First-principles data

The reaction AlCl2* + F* + SiCl4(g) → AlCl3* + SiFCl3(g) at a top Al atom (originally bonded to 5 F) on α-AlF3(01-12) at its fivefold site (1.92 nm² cell) was studied in r²SCAN+rVV10 (remark: not checked against measurements; a state may be metastable), where its reaction energy of ligand uptake equals 1.21 eV.